DFT results

compound	space group	case	theory	remark	result
MoF* dissociation to Mo* and F* on Mo(110) at a preadsorbed C coverage of 8.9 nm⁻²	-	cell cross-section 1.12 nm^2	harmonic transition-state theory on optB88-vdW//rev-vdW-DF2	the same calculation in rev-vdW-DF2 missed its lab check on clean surfaces' barriers; the surface itself rearranges; the layer rearranges into a higher form than its reference, and a lower one may exist; the layer has a lower arrangement that the search missed; the barrier may be too high, as the path starts above the reactants' lowest state; may include a further rebuilding of the surface; the barrier may be too low, as DFT didn't follow the whole path	log10 k_f(200 °C) in s⁻¹ 2.9; log10 k_f(300 °C) in s⁻¹ 4.6; log10 k_f(400 °C) in s⁻¹ 5.7
*CCN → *C2 + *N over Ir(111)	-	-	rev-vdW-DF2	not checked against measurements	energy of reaction with all species adsorbed separately 0.58 eV
2×1-reconstructed Si(100) with both atoms of each dimer terminated by one H apiece	-	reaction Si-H* + TiI4 → Si-I* + TiHI3, simulation cell cross-section 1.18 nm²	HSE06-D3(BJ)//r²SCAN+rVV10	not checked against measurements	reaction energy to the adsorbed products, relative to the separated reactants -0.44 eV; reaction energy including product desorption, relative to the separated reactants 0.71 eV; desorption energy E_des of the gas-phase product 1.15 eV
α-cristobalite SiO2 (101) with silanol number α_OH = 4.9 nm⁻² (single silanols)	-	O atom (in a molecule with no bond to the surface; bonded to H and P; donating an H bond to O; one of 2 alike) of intact adsorbed BuPO3H2, 0.61 nm⁻² coverage	r²SCAN+rVV10	-	oxygen–hydrogen bond length 0.99 Å; oxygen–phosphorus bond length 1.57 Å; H···O distance as donor D in D–H···O 1.65 Å; height z (z = 0 at the top heavy atom of the adsorbate-free surface) 1.7 Å
clean GaAs(110) surface	-	C atom (bonded to H and 2 C; one of 3 alike) of intact adsorbed pyridine, 0.74 nm⁻² coverage	r²SCAN+rVV10	-	carbon–hydrogen bond length 1.08 Å; minimum bond distance r_min(C–C) 1.38 Å; longest C–C bond 1.39 Å; height z (z = 0 at the top heavy atom of the adsorbate-free surface) 3.1 Å
Ag substituting for Mo at the (112)[1-10] symmetric tilt grain boundary in C11b MoSi2	-	one solute atom per 0.82 nm²	PBEsol	not checked against measurements	min E_seg vs. substitutional solute in bulk MoSi2 (E_seg < 0: segregation favored) -0.78 eV
titanium in fcc copper at the (111)/(-1-15)[1-10] asymmetric tilt boundary (Σ = 9)	-	X_Cu substitutional at the GB, distance to GB plane 3.4 Å, one X atom per 1.00 nm²	r2SCAN	this method missed its lab check	segregation energy relative to a substitutional site in bulk Cu (negative = favorable segregation) -0.12 eV
N dangling bond (backed by three Ga) with added F near the interface of Al2O3 on GaN(0001)	-	distance from interface 2 1.3 Å, within GaN, (000-1) N-face in contact with Al2O3	TASK	one site in one model; shallow levels aren't counted; a lower structure may be missing; the passivant doesn't stay bonded at the defect; the defect moves or rebonds away from this site	equilibrium charge state with E_F = E_VBM of GaN 0.00 e; q(E_F = E_CBM), GaN -2 e
Ti(HBr)(NH) on N/Ti-terminated TiN(100)	-	-	rev-vdW-DF2	this method missed its lab check	E_form using solid Ti and HBr, NH3 and H2 gases as references -0.02 eV
non-crystalline TiO2 with 4.1 surface OH groups per square nanometer	-	reaction O-H* + Hf(NMe2)4 → O-Hf(NMe2)3* + HNMe2 (Hf(NMe2)4 = tetrakis(dimethylamido)hafnium) at a full inhibitor layer of trimethoxy(propyl)silane (bound by Si(nPr)(OMe)3 + H* → SiC5H13O2* + CH4O; 2.0 per nm²), in-plane cell area 1.46 nm², pressure of the gas 10 Pa	transition-state theory on r²SCAN+rVV10	not checked against measurements; one patch of a glass that a learned potential made; other bonds change too; with estimated vibrations	k_B T² d ln k_des/dT for the gaseous product at 250 °C 0.65 eV; log10(A_des / s⁻¹) for the gaseous product at 250 °C 18.0; log10 of the desorption rate constant of the gaseous product in s⁻¹ at 250 °C 11.7
the gas-phase dissociation LaCl2(OiPr) → LaCl(OiPr) + Cl	-	-	r²SCAN-D4//ωB97X-D3(BJ)	not checked against measurements	bond strength (BDE, 0 K) 5.24 eV
H_i in the interfacial region of HfO2 on Si(001)	-	6.9 Å into the amorphous HfO2 from interface 2, the lower (001) face of Si against HfO2, bonded to 1 O at charge +1, bonded to 2 Hf at charge -1	r2SCAN	one site in one model; one charge is only metastable; the same calculation in HSE06 missed its lab check	thermodynamic transition level ε(+1/-1) relative to the Si valence band maximum 0.94 eV
low-density amorphous structure of InGaZnO4 at 5.24 grams per cubic centimetre	-	O atom (bonded to 1 In and 2 Ga; 2.93 Å from the defect) at an O vacancy holding one H (charge +1; as H on metal; the missing O was bonded to 2 In and 1 Ga; nearest metals Ga at 1.8 Å, In at 2.3 Å, In at 2.4 Å, Ga at 3.3 Å and In at 3.4 Å)	HSE06 on r²SCAN geometries	such values missed their lab check; a learned potential made the glass	C_Q (e²qQ/h) of ¹⁷O 4.76 MHz
SrHg2	Imma	r2SCAN structure, axes a < b < c	r²SCAN+SOC + Boltzmann transport with a constant mean free path	the same calculation in r2SCAN missed its lab check	apparent carrier concentration from the magnitude of the mean Hall coefficient at 295 K 1.85 ×10²² cm⁻³; ratio of Hall mobility to mean free path (in nm) at 295 K 1.68 cm² V⁻¹ s⁻¹
gas-phase ion-pair formation e⁻ + GeEtCl2 → GeEtCl⁺ + Cl⁻ + e⁻	-	-	ωB97M-V//ωB97X-D3(BJ)	not checked against measurements	0 K thermochemical limit for the reaction 7.52 eV
SiC	P63mc	C primary knock-on atom (PKA), 4H polytype, on one of the polytype's inequivalent sites, bonded to 4 Si, 192-atom cell at 0 K, kicked about 3° off [11-20], 36° from pointing at a bonded neighbour, on a line that passes 0.2 Å from the C atom 3.1 Å ahead, one trajectory after a recoil of 20.6 eV	r²SCAN molecular dynamics	-	displacement of the primary knock-on atom from its lattice site at 2.47 fs 0.44 Å; displacement of the primary knock-on atom from its lattice site at 3.72 fs 0.64 Å; displacement of the primary knock-on atom from its lattice site at 5.03 fs 0.83 Å; displacement of the primary knock-on atom from its lattice site at 7.22 fs 1.09 Å; displacement of the primary knock-on atom from its lattice site at 10.72 fs 1.45 Å; displacement of the primary knock-on atom from its lattice site at 16.62 fs 1.95 Å
HF adsorbed on Ru(0001) precovered with 3.9 CO per nm²	-	1.02 nm² cell	rev-vdW-DF2	this method missed its lab check on clean surfaces	adsorbate binding energy (negative = attractive) -0.44 eV
zincite (ZnO)	-	V_Zn–Si_Zn center, charge +2, spin 1, about Cs symmetry, nucleus: O with 4 Zn at 1.95 to 1.99 Å, 3.02 Å from the atom with the most spin, mean of 2 alike	r²SCAN on HSE06 geometries	in a test radical the isotropic part was over 25% off the all-electron value	¹⁷O isotropic hyperfine coupling constant -3.16 MHz; ¹⁷O dipolar hyperfine coupling T (A∥ = a_iso + 2T) -4.33 MHz
reaction of adsorbed H2O with adsorbed I to give adsorbed HI and adsorbed OH on Al-terminated γ-TiAl(110)	-	-	harmonic transition-state theory on optB88-vdW//rev-vdW-DF2	the same calculation in rev-vdW-DF2 missed its lab check on barriers; a lower minimum lies just before the saddle	log10 of the forward rate constant in site⁻¹ s⁻¹ at 200 °C and unit coverages 7.1; log10 of the forward rate constant in site⁻¹ s⁻¹ at 300 °C and unit coverages 7.8; log10 of the forward rate constant in site⁻¹ s⁻¹ at 400 °C and unit coverages 8.4
gas-phase reaction [Li(OEt)]2 → 2 Li(OEt)	-	-	a collision-limit estimate on ωB97M-V//PBE0-D3(BJ)	not checked against measurements	upper-limit estimate of log10(k_∞ / s⁻¹) at T = 200 °C -7.5; upper-limit estimate of log10(k_∞ / s⁻¹) at T = 300 °C -2.8; upper-limit estimate of log10(k_∞ / s⁻¹) at T = 400 °C 0.4
CO on beta-Si3N4 (0001) having 6.0 NH2/nm² plus 6.0 NH/nm²	-	coverage 0.67 × 10¹⁴ cm⁻², molecular state	RPA+rSE@PBEsol//r²SCAN+rVV10	not checked against measurements; at best metastable, as a reacted form is lower in r2SCAN+rVV10	electronic adsorption energy ΔE_ads, exothermic negative -0.14 eV
gas-phase reaction IrCp(CO)2 → IrCp(CO) + CO	-	-	a collision-limit estimate on ωB97M-V//PBE0-D3(BJ)	not checked against measurements; a ground state's spin is unsure	upper-limit estimate of log10(k_∞ / s⁻¹) at T = 200 °C -11.3; upper-limit estimate of log10(k_∞ / s⁻¹) at T = 300 °C -6.1; upper-limit estimate of log10(k_∞ / s⁻¹) at T = 400 °C -2.4
a-In2O3	-	O atom (of a hydroxyl; neighbours In at 2.23 Å (which has 6 O), In at 2.28 Å (6 O), In at 2.29 Å (6 O); H at 0.986 Å; 0.99 Å from the defect) at interstitial H (charge +1; as a hydroxyl; nearest metals In at 2.9 Å, In at 2.9 Å, In at 2.9 Å, In at 3.1 Å and In at 3.1 Å)	HSE06 ΔSCF on r²SCAN geometries	a learned potential made the glass; without the cell's charged background, about 0.2 eV higher per unit of positive charge	ΔBE(O 1s) relative to the O mean in the defect-free film 1.89 eV
hydroxylated m-HfO2(-111) slab with 2.3 singly coordinated and 2.3 bridge-bonded OH groups per nm² of surface	-	C atom (in C9H21HfO3; bonded to H, O and 2 C; one of 3 alike) of the adsorbed product of the step O-H* + Hf(OiPr)4 → O-Hf(OiPr)3* + iPrOH, 0.76 nm⁻² coverage	r²SCAN on r²SCAN+rVV10 geometries	the product may have lower forms	ground-state QTAIM charge of C 0.59 e; Bader charge on core-ionised C, counting the hole's positive charge -0.52 e; screening electrons gained by the adsorbate with the core hole (Bader count, which overstates charge transfer) 0.16; initial-state ΔBE(C 1s) range across like atoms (max − min) 0.19 eV